Calculated properties

r²SCAN ΔSCF on r²SCAN+rVV10 geometries predicts that a surface O atom (bonded to H and Zn, and to Al of the adsorbate; 0.7 Å above the adsorbate-free surface's top heavy atom) beside reacted AlMe3 (split into C2H6Al (on O) and CH3 (on Zn)) on hydroxylated wurtzite ZnO(0001), with 5.6 bridging OH per nm² (coverage 0.92 per nm²) (remark: its lab check passed, but had no case like this; the slab has an unscreened polarization field; other products may be lower) has a final-state term of ΔE<sub>B</sub>(O 1s) relative to the substrate peak of 1.54 eV.

PBEsol ΔSCF on HSE06 geometries predicts that an O atom (bonded to 3 Si at 1.76 to 1.81 Å; 4.7 Å from the defect's centre; 5.7 Å into the amorphous SiO2 from the other interface) at an O vacancy (charge +2; 3.0 Å into the amorphous SiO2 from the interface) in a stack of a-SiO<sub>2</sub>-coated a-InGaZnO<sub>4</sub> (remark: atoms' shifts narrowly missed their lab check; one small model of the interface; includes a wider rearrangement of the stack; atoms move off their sites) has an O 1s ΔBE, final-state part (with defect minus without, same atom) of -0.33 eV.